Simulation summary

| Crystal | Symmetry | Case | Method | Remark | Result |
|---|---|---|---|---|---|
| IGZO | P2/m | fluorine-lithium pair (F_i–Li_Zn), cation-ordered structure, total magnetic moment 3 μB for q = +1 and 2 μB for q = 0, metastable configuration at q = 0 | HSE06 + one-dimensional multiphonon theory | the same atoms are lower as another defect; from an extrapolated curve; other routes probably dominate; such values missed their lab check badly, and real capture can be far faster | direct multiphonon capture cross-section at 300 K (electron capture at charge +1) 1.1e-19 cm²; direct multiphonon capture cross-section at 150 K (electron capture at charge +1) 6e-21 cm²; direct multiphonon capture cross-section at 450 K (electron capture at charge +1) 8e-19 cm²; direct multiphonon capture coefficient at 300 K (electron capture at charge +1) 2.6e-12 cm³/s; activation energy of the capture cross-section near 300 K (electron capture at charge +1) 0.13 eV |
| bare Pt(111) | - | ordered monolayer of the phosphonic acid C12H11O3P (R-PO(OH)2 → RPO3H* + ½ H2, R = biphenyl-4-yl), 3.75 molecules per nm², 1 per cell | optB88-vdW on rev-vdW-DF2 geometries | this kind of calculation missed its lab check; such changes were mostly too negative; noisy by about 0.05 eV | change in work function on coating -1.98 eV |
| gas-phase reaction WO2Cl2 + (CH3)2NNH2 → WO2(CH3N(CH3)NH)Cl + HCl | - | - | ωB97X-D3(BJ) | - | reaction entropy at 298 K and 1 bar -30.3 J/(mol K); zero-point contribution to the reaction enthalpy -12.0 kJ/mol |
| amorphous In-Ga-Zn-O (In:Ga:Zn = 5:1:3) | - | O atom (bonded to 2 In and 2 Zn; 3.98 Å from the defect) at an O vacancy with one H 2.5 Å away (charge -1; as H on metal; the missing O was bonded to 2 In, 1 Ga and 1 Zn; the metals nearest to the vacant site are In at 1.8 Å, In at 1.9 Å, In at 2.7 Å, In at 3.3 Å and Ga at 3.6 Å) | DFT-r2SCAN | not checked against measurements; a learned potential made the glass; it may ionize in a larger cell; metals trap two of the electrons, and in HSE06 such forms are almost never as stable as charge +1; without the cell's charged background, about 0.2 eV higher per unit of positive charge; with the core hole its sign may differ | initial-state O 1s binding-energy shift (relative to its element's mean in the defect-free film) 0.07 eV; initial-state O 1s binding-energy shift (relative to the same atom without the defect) -0.29 eV |